First-principles data

| Crystal | Symmetry | Case | Method | Calculated band gap [eV] |
|---|---|---|---|---|
| Al₅Ni₃PtIr | P4mm | (001) in-plane biaxial strain of +2.4%, no out-of-plane cell relaxation | TASK | 0.0 |
| Sn₂InPd₄Sb | Pmm2 | lattice parameters set to Ni₄InSn₂Sb values | HSE06 | 0.0 |